Simulation summary

bare (111)-oriented platinum surface, surface Pt atom (bonded to 9 Pt, and to Cl of the adsorbate; 0.1 Å above the adsorbate-free surface's top heavy atom) beside intact adsorbed SiMe3Cl, coverage 0.94 per nm² by r2SCAN on r2SCAN+rVV10 geometries (remark: at best metastable, as a reacted form is lower) → Bader charge of Pt (ground state) 0.03 e, Bader charge of Pt (with the core hole, counting its charge) 0.07 e